Simulation summary

Li2Hg (P6222) | r2SCAN meta-GGA | density ρ: 6.84 g/cm^3 | E_hull (compound itself excluded from the hull): 19 meV atom⁻¹ | E_coh: 1.51 eV/atom | total DOS at the Fermi energy: 0.29 per eV per atom
Cu12 O16 Ti5 (I23, no. 197) | HSE06 hybrid DFT | calculated energy band gap: 3.36 eV
Ge1 S1 Se1 (C2, no. 5) | r2SCAN meta-GGA | density ρ: 2.67 g/cm^3 | E_hull (compound itself excluded from the hull): 20 meV atom⁻¹; vs experimental value: Ge1 S1 Se1 (α): density = 4 g/cm³
CuAu-ordered CuInTe2 (P-4m2) | HSE06 hybrid DFT | calculated energy band gap: 0.82 eV; vs experimental value: CuInTe2 (chalcopyrite, I-42d): band gap = 0.95 eV (298 K)
Fe3Ni (Fm-3m) | DFT (PBEsol) | phonon contribution to the resistivity at room temperature along the best-conducting axis: 4.03 μΩ cm | average phonon-limited current spin polarization: 94 % | magnitude of the mean phonon-limited current spin polarization: 94 % | highest spin polarisation of the phonon-limited conductivity along any direction: 94 %
Br4 Ca5 Sn1 (I4/m, no. 87) | r2SCAN meta-GGA | formation energy: -1.44 eV/atom
Mg1 S5 Zn4 (I-4, no. 82) | r2SCAN+rVV10, from the elastic constants | v_L (polycrystal): 5.64 km s⁻¹ | S-wave velocity V_S of the polycrystalline aggregate: 2.89 km s⁻¹ | Θ_D (elastic): 351 K
Ag2 O2 Zn1 (C2/c, no. 15) | HSE06 hybrid DFT | calculated energy band gap: 1.38 eV